Simulation summary

Task: estimate the rev-vdW-DF2 result for the neutral Liᵢ defect in BN (boron nitride) in Fmm2 (24-atom cell).
Answer: largest shift of a host atom 0.255 Å

Q: What does r2SCAN+D3(BJ)-ATM give for the neutral In(Al) defect in ordered Al₀.₅In₀.₅GaO₃ in R3 (40-atom cell, from the pure elements)?
A: The formation energy is 4.2 eV.

Task: estimate the PET-OMAD-S (machine-learned potential) result for ordered Cd₀.₈Zn₀.₂S₀.₆Se₀.₄ in Imm2.
Answer: volume 25 Å³ per atom

Task: estimate the PBEsol result for Al₂CS(112̄0) surface in R3̄m (9.6 Å film).
Answer: electron affinity 4.6 eV

Task: estimate the MACE-MPA-0 (machine-learned potential) result for the S(N) defect (site 1 of 4) in alpha-trisilicon tetranitride in P31c (1 in 16).
Answer: substitution energy 3.2 eV

Q: What does PBEsol give for the neutral Geᵢ defect in diamond-cubic germanium (32-atom cell) (remark: doubtful)?
A: The density of states within about 0.4 eV of the Fermi level is 0.236 states/eV per atom.

Q: What does SevenNet-l3i5 (machine-learned potential) give for ordered Mg₂.₅Zn₀.₅Al in Amm2?
A: The transverse speed of sound in a polycrystal is 1.860 km/s and the elastic Debye temperature is 231.7 K.

Q: What does PET-OMat-S+D3(BJ) (machine-learned potential) give for ordered Bi₂Se₁.₅STe₀.₅ in Cm?
A: The bulk modulus is 35 GPa.

Task: estimate the PBE+D3(BJ) result for Bi₂Te₂Se in R3̄m.
Answer: volume 32 Å³ per atom

Task: estimate the PBE result for ordered Hf₀.₅Zr₀.₅O₂(010) surface in Pc (15.7 Å film).
Answer: theoretical band gap 3.8 eV

Q: What does PBE give for In₄Al₂As₅N in Cm?
A: The volume is 25 Å³ per atom.

Task: estimate the vdW-DF-cx result for Sc₂Pt₃Si₂(010) surface in Pbam (4.4 Å film).
Answer: work function 3.6 eV